First-principles data

Task: estimate the transition-state theory on ωB97M-V//r2SCAN+rVV10 result for (dimethylamino)trimethylsilane adsorbed on hydroxylated (0001) surface of wurtzite ZnO with 5.6 bridging OH groups per nm² (1.08 nm² periodic slab, gas held at 10 Pa) (remark: not checked against measurements; includes a rearrangement of the surface; the polar slab has an unscreened field).
Answer: log10 of the equilibrium fractional coverage of the molecular (non-dissociated) precursor state at 250 °C, ignoring its reactions -6.3

Q: What does transition-state theory on rev-vdW-DF2//r2SCAN+rVV10 give for bis(ethylcyclopentadienyl)ruthenium adsorbed on a full inhibitor layer of butyl(dimethylamino)dimethylsilane (bound by SiMe2(nBu)(NMe2) + H* → SiC6H15* + C2H7N; 2.1 per nm²) on amorphous SiO2 surface bearing 4.1 OH groups per nm² (1.45 nm² periodic slab, gas held at 10 Pa) (remark: not checked against measurements; one patch of a glass that a learned potential made; the slab has a lower form; with estimated vibrations)?
A: The log10 of the equilibrium fractional coverage of the molecular (non-dissociated) precursor state at 250 °C, ignoring its reactions is -8.6.

Task: estimate the transition-state theory on rev-vdW-DF2//r2SCAN+rVV10 result for MoO2Cl2 adsorbed on a full inhibitor layer of diethyl sulfide (bound by Et2S → C2H5S* + C2H5*; 2.6 per nm²) on bare Mo(110) (1.54 nm² cell, gas at 10 Pa) (remark: not checked against measurements; the inhibitors move aside, over an unknown barrier; with estimated vibrations).
Answer: log10 of the equilibrium fractional coverage of the molecular (non-dissociated) precursor state at 400 °C, ignoring its reactions 0.0

Task: estimate the transition-state theory on HSE06-D3(BJ)//r2SCAN+rVV10 result for tris(acetylacetonato)ruthenium adsorbed on a full inhibitor layer of acetic acid (bound by AcOH + NH2* → C2H3O2* + NH3; 4.3 per nm²) on amorphous Si3N4 with 4.3 NH2 and 4.3 NH per nm² (1.16 nm² cell, gas at 10 Pa) (remark: not checked against measurements; crowded by its periodic images; one patch of a glass that a learned potential made; the slab has a lower form; with estimated vibrations).
Answer: log10 of the equilibrium fractional coverage of the molecular (non-dissociated) precursor state at 250 °C, ignoring its reactions -6.3

Q: What does transition-state theory on optB88-vdW//r2SCAN+rVV10 give for MoCl5 adsorbed on a full inhibitor layer of acetylacetone (enol) (bound by Hacac → C5H7O2* + ½ H2; 2.7 per nm²), less one molecule per cell, on bare Co(0001) (1.47 nm² cell, gas at 10 Pa) (remark: not checked against measurements; the inhibitors move aside, over an unknown barrier; with estimated vibrations)?
A: The log10 of the equilibrium fractional coverage of the molecular (non-dissociated) precursor state at 400 °C, ignoring its reactions is 0.0.

Q: What does transition-state theory on rev-vdW-DF2//r2SCAN+rVV10 give for tetrakis(dimethylamido)zirconium adsorbed on a full inhibitor layer of acetylacetone (enol) (bound by Hacac → C5H7O2* + ½ H2; 2.7 per nm²), less one molecule per cell, on clean copper (111) surface (1.48 nm² periodic slab, gas held at 10 Pa) (remark: not checked against measurements; the inhibitors move aside, over an unknown barrier; with estimated vibrations)?
A: The log10 of the equilibrium fractional coverage of the molecular (non-dissociated) precursor state at 250 °C, ignoring its reactions is -13.6.

Q: What does transition-state theory on r2SCAN+rVV10 give for bis(2,4-dimethylpentadienyl)ruthenium adsorbed on a full inhibitor layer of acetylacetone (enol) (bound by Hacac → C5H7O2* + ½ H2; 2.5 per nm²), less one molecule per cell, on clean ruthenium (0001) surface (1.57 nm² periodic slab, gas held at 10 Pa) (remark: not checked against measurements; with estimated vibrations)?
A: The log10 of the equilibrium fractional coverage of the molecular (non-dissociated) precursor state at 250 °C, ignoring its reactions is -5.4.

Q: What does transition-state theory on HSE06-D3(BJ)//r2SCAN+rVV10 give for (dimethylamino)trimethylsilane adsorbed on Si(100)-2×1 fully covered by H–Si–Si–NH2 dimers with the same orientation along the row (1.18 nm² periodic slab, gas held at 10 Pa) (remark: not checked against measurements)?
A: The log10 of the equilibrium fractional coverage of the molecular (non-dissociated) precursor state at 250 °C, ignoring its reactions is -8.1.

Task: estimate the transition-state theory on rev-vdW-DF2//r2SCAN+rVV10 result for MoO2Cl2 adsorbed on a full inhibitor layer of aniline (bound by aniline → C6H6N* + ½ H2; 2.0 per nm²), less one molecule per cell, on clean tungsten (110) surface (1.48 nm² periodic slab, gas held at 10 Pa) (remark: not checked against measurements; with estimated vibrations).
Answer: log10 of the equilibrium fractional coverage of the molecular (non-dissociated) precursor state at 400 °C, ignoring its reactions 0.0

Task: estimate the transition-state theory on r2SCAN+rVV10 result for SiH4 adsorbed on amorphous HfO2 surface bearing 6.7 OH groups per nm² (1.19 nm² periodic slab, gas held at 10 Pa) (remark: not checked against measurements; one patch of a glass that a learned potential made).
Answer: log10 of the equilibrium fractional coverage of the molecular (non-dissociated) precursor state at 250 °C, ignoring its reactions -6.9

Task: estimate the transition-state theory on ωB97M-V//r2SCAN+rVV10 result for H2 adsorbed on a full inhibitor layer of (dimethylamino)trimethylsilane (bound by SiMe3(NMe2) + H* → SiC3H9* + C2H7N; 3.9 per nm²) on amorphous Ta2O5 with 4.7 OH per nm² (1.27 nm² cell, gas at 10 Pa) (remark: r2SCAN+rVV10 missed its lab check on layers' densities and losses; one patch of a glass that a learned potential made; the slab has a lower form).
Answer: log10 of the equilibrium fractional coverage of the molecular (non-dissociated) precursor state at 250 °C, ignoring its reactions -7.0

Q: What does transition-state theory on rev-vdW-DF2//r2SCAN+rVV10 give for Hf(NO3)4 adsorbed on hydroxylated m-ZrO2(-111) with 4.5 bridging OH/nm² (1.33 nm² periodic slab, gas held at 10 Pa) (remark: not checked against measurements; includes a rearrangement of the surface; the adsorbed molecule has a nearly broken bond)?
A: The log10 of the equilibrium fractional coverage of the molecular (non-dissociated) precursor state at 250 °C, ignoring its reactions is 0.0.